First-principles data

Compound; Symmetry; System; Functional; Remark; Mean electronic relative permittivity; Long-wavelength refractive index (mean over directions)
NaRb₅SOTe; P4mm; -; r2SCAN+D3(BJ)-ATM; -; 2.970; 1.723
Be₄Na₄AsP₃; I4mm; -; DFT-r2SCAN; -; 6.818; 2.611
ScGe2SbSeS4; Cm; -; DFT-PBEsol; doubtful; 19.46; 4.411
Ta₂Sr₂O₇; Cmcm; shear strain of +1.12% between the [100] and [001] directions; DFT-r2SCAN; -; 4.123; 2.031